r²SCAN on r²SCAN+rVV10 geometries predicts that a free-standing (111) film of 6 cation layers cut from polar orthorhombic (Pca21) HfO2 (polar axis c, with 1 × (OH⁻ added on the positive face and H⁺ added on the negative face), doped with 1 Si for Hf per 45 Å² cell, dopants in the outermost cation layer at the polarization's negative face) (remark: not checked against measurements; includes a lasting rearrangement of the host; sensitive to the arrangement of H) has a change in E_vac(positive polar face) − E_vac(negative polar face) due to doping of -0.90 eV.
r²SCAN+rVV10 predicts that an unsupported (001) nanosheet comprising 6 cationic layers of orthorhombic Pca21-ZrO2 (polar axis [001], (1×2) surface cell of 53 Å² with 2 × (OH⁻ adsorbed on the P+ surface, H⁺ on the P− surface) and 2 La_Zr + 1 V_O, dopants at the slab center) (remark: not checked against measurements; the doped film is only metastable; includes a rearrangement of a face; sensitive to the arrangement of H; its sign can depend on which middle layer the dopants took) has a change in E_vac(positive polar face) − E_vac(negative polar face) due to doping of -1.46 eV.